Computed values

CHGNet 0.3.0 (machine-learned potential) gives Fe$_3$Y (R-3m) (uniaxial strain ∥ [0001]: -0.75%) a volume of 15 Å3/atom.
MACE-MPA-0 (machine-learned potential) gives ordered Si$_{0.5}$Ge$_{0.125}$Sn$_{0.375}$ (P2) ((001) in-plane biaxial strain of -3%) a volume of 25 Å3/atom.